With DFT-r2SCAN, we obtain for Zn$_2$AgIr in No. 225 an Ir 5d orbital occupancy per atom of 8.6, an occupied Ir 5d band centre relative to E$_F$ of -2.33 eV, an Ag 4d orbital occupancy per atom of 9.8, an occupied Ag 4d band centre relative to E$_F$ of -5.49 eV, a Zn 3d orbital occupancy per atom of 10 and an occupied Zn 3d band centre relative to E$_F$ of -7.49 eV.
Calculations on Ag$_5$Na$_3$Br$_8$ in No. 166 with r2SCAN+rVV10 yield an Ag 4d orbital occupancy per atom of 9.9, a mean energy of the filled silver 4d states measured from the valence band edge of -2.44 eV, a Br 4p orbital occupancy per atom of 5.6 and a mean energy of the filled bromine 4p states measured from the valence band edge of -2.81 eV.
With DFT-r2SCAN, we obtain for OsCaBa$_2$N$_4$ in No. 59 a Ba 5p orbital occupancy per atom of 5.9, a mean energy of the filled barium 5p states measured from the valence band edge of -13.30 eV, an Os 5d orbital occupancy per atom of 5.3, a mean energy of the filled osmium 5d states measured from the valence band edge of -5.59 eV, a N 2p orbital occupancy per atom of 4.3 and a mean energy of the filled nitrogen 2p states measured from the valence band edge of -3.75 eV.
Calculations on VW2Ru9 in P4/mmm with DFT-r2SCAN yield a V 3d orbital occupancy per atom of 3.8, an occupied V 3d band centre relative to E$_F$ of -2.01 eV, a W 5d orbital occupancy per atom of 4.7, an occupied W 5d band centre relative to E$_F$ of -3.22 eV, a Ru 4d orbital occupancy per atom of 7.2 and an occupied Ru 4d band centre relative to E$_F$ of -2.90 eV.
With r2SCAN+rVV10, we obtain for PaTh$_3$Se$_4$ in No. 139 a Se 4p orbital occupancy per atom of 4.1 and an occupied Se 4p band centre relative to E$_F$ of -5.17 eV.
Calculations on InAu$_3$Ca$_2$ in No. 69 with DFT-r2SCAN yield an Au 5d orbital occupancy per atom of 9.8, an occupied Au 5d band centre relative to E$_F$ of -4.44 eV, an In 5s orbital occupancy per atom of 1.6, an occupied In 5s band centre relative to E$_F$ of -5.54 eV, an In 5p orbital occupancy per atom of 2.8 and an occupied In 5p band centre relative to E$_F$ of -2.35 eV.
With r2SCAN+rVV10, we obtain for HgBiTlCl$_6$ in No. 163 a Tl 6s orbital occupancy per atom of 2.0, a mean energy of the filled thallium 6s states measured from the valence band edge of -2.84 eV, a Tl 6p orbital occupancy per atom of 0.7, a Bi 6s orbital occupancy per atom of 2.0, a mean energy of the filled bismuth 6s states measured from the valence band edge of -9.16 eV and a Bi 6p orbital occupancy per atom of 1.8.
Calculations on AuCuK$_2$I$_6$ in No. 139 with r2SCAN+rVV10 yield a K 3p orbital occupancy per atom of 6.0, a mean energy of the filled potassium 3p states measured from the valence band edge of -13.85 eV, a Cu 3d orbital occupancy per atom of 9.7, a mean energy of the filled copper 3d states measured from the valence band edge of -1.90 eV, an Au 5d orbital occupancy per atom of 9.4 and a mean energy of the filled gold 5d states measured from the valence band edge of -4.17 eV.
With DFT-r2SCAN, we obtain for RhAl5 in I4/mcm a Rh 4d orbital occupancy per atom of 8.5, an occupied Rh 4d band centre relative to E$_F$ of -3.68 eV, an Al 3p orbital occupancy per atom of 2.1 and an occupied Al 3p band centre relative to E$_F$ of -3.82 eV.
With r2SCAN+U, we obtain for FeTiWO6 in P42nm a Fe 3d orbital occupancy per atom of 6.1, a mean energy of the filled iron 3d states measured from the valence band edge of -3.40 eV, a Ti 3d orbital occupancy per atom of 1.8, a mean energy of the filled titanium 3d states measured from the valence band edge of -4.75 eV, a W 5d orbital occupancy per atom of 2.9 and a mean energy of the filled tungsten 5d states measured from the valence band edge of -5.86 eV.
With r2SCAN+rVV10, we obtain for C$_8$H$_8$ClNO$_2$ in No. 4 a N 2p orbital occupancy per atom of 4.1, a mean energy of the filled nitrogen 2p states measured from the valence band edge of -5.57 eV, a Cl 3p orbital occupancy per atom of 5.1 and a mean energy of the filled chlorine 3p states measured from the valence band edge of -3.57 eV.
With DFT-r2SCAN, we obtain for Ga$_4$AgMg$_3$ in No. 71 an Ag 4d orbital occupancy per atom of 9.8, an occupied Ag 4d band centre relative to E$_F$ of -5.40 eV, a Ga 4s orbital occupancy per atom of 1.4, an occupied Ga 4s band centre relative to E$_F$ of -6.24 eV, a Ga 4p orbital occupancy per atom of 2.7 and an occupied Ga 4p band centre relative to E$_F$ of -3.15 eV.
With DFT-r2SCAN, we obtain for InAu$_3$Pd$_6$ in No. 11 an In 5p orbital occupancy per atom of 1.9 and an occupied In 5p band centre relative to E$_F$ of -3.72 eV.
Calculations on PbAg$_2$SrBr$_6$ in No. 148 with r2SCAN+rVV10 yield an Ag 4d orbital occupancy per atom of 9.9, a mean energy of the filled silver 4d states measured from the valence band edge of -2.09 eV, a Pb 6s orbital occupancy per atom of 2.0, a mean energy of the filled lead 6s states measured from the valence band edge of -6.80 eV, a Pb 6p orbital occupancy per atom of 1.4 and a Br 4p orbital occupancy per atom of 5.6.
With DFT-r2SCAN, we obtain for Ga$_2$ZnMg$_6$ in No. 71 a Zn 3d orbital occupancy per atom of 10, an occupied Zn 3d band centre relative to E$_F$ of -7.44 eV, a Ga 4s orbital occupancy per atom of 1.7, an occupied Ga 4s band centre relative to E$_F$ of -6.29 eV, a Ga 4p orbital occupancy per atom of 3.8 and an occupied Ga 4p band centre relative to E$_F$ of -1.90 eV.
With DFT-r2SCAN, we obtain for PtIrMo$_2$ in No. 25 a Mo 4d orbital occupancy per atom of 5.2, an occupied Mo 4d band centre relative to E$_F$ of -2.83 eV, an Ir 5d orbital occupancy per atom of 7.8, an occupied Ir 5d band centre relative to E$_F$ of -3.45 eV, a Pt 5d orbital occupancy per atom of 8.7 and an occupied Pt 5d band centre relative to E$_F$ of -4.54 eV.